Computed values

InGaZnO$_4$ with an amorphous structure, O atom (bonded to 3 In and 1 Ga; 2.42 Å from the defect) at interstitial H (charge -1; as H on metal; nearest metals In at 1.7 Å, Ga at 2.4 Å, In at 2.6 Å, In at 3.1 Å and In at 3.2 Å) by LAK on r2SCAN geometries (remark: such values missed their lab check; a learned potential made the glass; usually not the lowest form at this charge; the sign means little, as η is near 1) => electric quadrupole coupling constant C_Q of the O-17 nucleus 2.93 MHz
SiH$_2$OH* dissociation into SiH$_2$* and OH* on Mo(111) by RPBE//rev-vdW-DF2 => barrier height from the adsorbed reactant to the transition state 0.50 eV
single interstitial Li atom in a-SnO$_2$, charge q = +1, average of all cells by PBEsol on r2SCAN geometries (remark: not checked against measurements; a learned potential made the glass; may be too low, as a lower state was found) => energy barrier to migrate 10 Å from the most stable site 1.88 eV
(2×1)-reconstructed Si(100) surface with each dimer bearing one H and one OH, the latter always on the same side of the row, and then 1.7 × 10¹⁴ cm⁻² of F put in place of OH, recoil ejection of F from the surface, F atom 0.66 Å below the topmost atom, with 1 F-Si bond to the surface, 6.878 eV recoil along the outward surface normal, 1.18 nm² cell, 0 K, single trajectory by r2SCAN molecular dynamics => force on F at 6.72 fs (positive back toward the surface) 3.78 eV/Å, force on F at 14.71 fs (positive back toward the surface) 2.87 eV/Å, force on F at 23.7 fs (positive back toward the surface) 2.01 eV/Å, force on F at 34.2 fs (positive back toward the surface) 1.12 eV/Å, force on F at 47.7 fs (positive back toward the surface) 0.55 eV/Å, force on F at 62.7 fs (positive back toward the surface) 0.21 eV/Å
gas-phase bond fission of GaH$_2$(OH$_2$) yielding GaH(OH$_2$) + H by PBE0-D3(BJ)//ωB97X-D3(BJ) (remark: not checked against measurements) => bond dissociation energy (BDE) at 0 K 1.78 eV
perovskite polymorph of SrTiO$_3$, I4cm phase in a (001) film epitaxially constrained to the LaNiO$_3$ lattice, pseudocubic setting with a ≤ b by DFT-PBEsol (remark: the same calculation in r2SCAN+rVV10 missed its lab check; the cell is polar, so this may be a frozen ferroelectric's response; r2SCAN+rVV10 missed a lab check of how strain shifts anatase's soft mode; omits the quantum motion that keeps real SrTiO3 non-polar) => ω$_{soft}$ (E ∥ a) 100 cm⁻¹, wavenumber of the soft transverse optical phonon polarised along b 100 cm⁻¹, soft-mode frequency along the c axis 148 cm⁻¹, a-axis soft-mode contribution normalized to the a-axis ionic dielectric constant 0.13, ratio of the soft-mode dielectric strength to the ionic permittivity along b 0.13, soft-mode fraction of the ionic dielectric tensor component ε$_{ion}$,cc 0.35
indium gallium oxide (amorphous, 1 In per 5 Ga), O atom (bonded to 3 Ga; 2.60 Å from the defect) at an O vacancy holding one H (charge -1; as H on metal; the missing O was bonded to 3 Ga; nearest metals Ga at 1.9 Å, Ga at 2.0 Å, Ga at 2.6 Å, Ga at 3.2 Å and Ga at 3.4 Å) by DFT-r2SCAN (remark: such values missed their lab check; a learned potential made the glass; metals trap two of the electrons, and in HSE06 such forms are almost never as stable as charge +1) => electric quadrupole coupling constant C_Q of the O-17 nucleus 5.08 MHz, quadrupolar asymmetry 0.61
RhCl3 adsorbed on Si-terminated MnP-type RhSi(011) (axes b < a < c) by detailed balance with unit sticking on RPBE//rev-vdW-DF2 (remark: the same calculation in rev-vdW-DF2 missed its lab check on binding energies; some starts fell apart, so it may be short-lived) => desorption rate constant at 200 °C, log10(k/s⁻¹) -17.0, desorption rate constant at 300 °C, log10(k/s⁻¹) -10.9, desorption rate constant at 400 °C, log10(k/s⁻¹) -6.6
Pb2ZrTiO6 (R3m), interstitial Ta by DFT-r2SCAN (remark: this charge state isn't settled) => Q$_{Bader}$(Ta), q = -1 1.30 e
Ru adatom on Ru(10-10) by transition-state theory on r2SCAN+rVV10 with PBEsol's prefactor (remark: this method missed its lab check on barriers; functionals disagree on its spin; the slab's magnetism may be an artefact) => hopping rate per path in the easiest direction at 25 °C 290000 s⁻¹, hopping rate per path in the easiest direction at 100 °C 9e+06 s⁻¹, hopping rate per path in the easiest direction at 250 °C 4.6e+08 s⁻¹, hopping rate per path in the easiest direction at 400 °C 4e+09 s⁻¹
zincblende SiGe, Si$_{i}$, an ordered alloy, charge -1, spin 1/2, about C1 symmetry, nucleus: Si with 4 Ge at 2.38 to 2.40 Å, 5.17 Å from the atom with the most spin, the higher in isotropic coupling's size of 2 such by DD-PBE0 on HSE06 geometries (remark: the state is in doubt; probably depends on the cell's size; the isotropic part lacks core polarization) => Fermi-contact hyperfine coupling a for silicon-29 -42.4 MHz, silicon-29 dipolar hyperfine coupling constant (A∥ − A$_{iso}$)/2 -0.51 MHz
the aqueous equilibrium [Mn(H2O)6]²⁺ + C6H4N3⁻ ⇌ [Mn(C6H4N3)(H2O)5]⁺ + H2O, ligand, in any protonation state: benzotriazole by r2SCAN-D4/SMD//B3LYP-D4 with no outer waters (remark: the same calculation in ωB97M-V/SMD missed its lab check; the method's mean absolute error on like measurements is 8.8 log units; a structure keeps a stray imaginary mode) => log10 of the association constant at 25 °C 6.6
clean tungsten (110) surface, reaction [C2H3O2]* + Ru(EtCp)2 → EtCp* + [C2H3O2]Ru(EtCp)* (Ru(EtCp)2 = bis(ethylcyclopentadienyl)ruthenium) at a full inhibitor layer of acetic acid (bound by AcOH → C2H3O2* + ½ H2; 7.4 per nm²), supercell area 1.48 nm², p$_{gas}$ = 10 Pa by transition-state theory on optB88-vdW//r2SCAN+rVV10 (remark: not checked against measurements; from a constrained structure, not a true saddle; with estimated vibrations) => log10 of the forward rate constant from the adsorbed state (s⁻¹) at 250 °C -75.5
an isolated pair of neutral Ba and Tl atoms, lowest electronic state found, head-on collision, by centre-of-mass energy by scalar-relativistic CCSD(T) (remark: not checked against measurements; lacks spin-orbit coupling, which matters here) => minimum internuclear distance at a collision energy of 1 eV 2.584 angstrom, minimum internuclear distance at a collision energy of 3 eV 2.342 angstrom, minimum internuclear distance at a collision energy of 10 eV 1.999 angstrom, minimum internuclear distance at a collision energy of 30 eV 1.668 angstrom, minimum internuclear distance at a collision energy of 100 eV 1.328 angstrom
amorphous HfAl2O5, one He atom, at one cell's lowest site, centred 2.37 Å from the nearest atom of the undisturbed glass, closest contact He to O 2.41 Å by r2SCAN+rVV10 (remark: not checked against measurements; a learned potential made the glass) => solution energy (relative to the free gas, negative if bound) 0.27 eV, ΔZPE of dissolution 0.06 eV
hydrogenated amorphous silicon carbonitride (SiCN:H) with 39% H (modelled as Si36N22C28H54), reaction Si-C + NH3 → Si-NH2 + H-C of one molecule with one Si-C bond, at one 1.92 Å bond picked for a low transition state, with the attacked Si bonded to 2 N and 2 C, and the leaving C to 1 H and 3 Si at angles of 93°, 102° and 146° to the bond by r2SCAN+rVV10 (remark: barely checked against measurements; the glass is a bond-switching model; probably about 0.2 eV too low, to judge by coupled cluster on molecules) => saddle-point energy (isolated molecule + pristine glass taken as zero) 0.78 eV, E$_{TS}$ − E(lowest state of the molecule beside the bond) 1.23 eV